Computed values

According to r2SCAN+rVV10, amorphous Si$_{25.8}$La$_{7.3}$Al$_{5.4}$O$_{43}$N$_{18.4}$ (remark: a learned potential made the glass) has a mass density (ρ) of 3.66 g/cc.

According to a learned potential, amorphous germanium-antimony-tellurium-sulfur (35 at.% Ge, 7 at.% Sb, 31.9 at.% Te and 26.1 at.% S) has a mass density (ρ) of 4.581 g/cc, an atomic density of 33.234 atoms/nm³ and a mean coordination number ⟨r⟩ of 2.852.

According to a learned potential, amorphous gallium-germanium-sulfur (15 at.% Ga, 17 at.% Ge and 68 at.% S) has a mass density (ρ) of 2.736 g/cc, an atomic density of 36.934 atoms/nm³ and a mean coordination number ⟨r⟩ of 2.712.

At the r2SCAN+rVV10 level, amorphous Si$_{38.6}$Y$_{2}$O$_{17.8}$N$_{41.6}$ (remark: a learned potential made the glass) shows a mass density (ρ) of 3.062 g/cc, a Young's modulus E of 197.299 GPa, a mean cationic coordination number ⟨CN⟩ of 4.141, an avg. bond length of 1.767 Å and an energy of formation ΔE$_{f}$ of -1.605 eV/atom.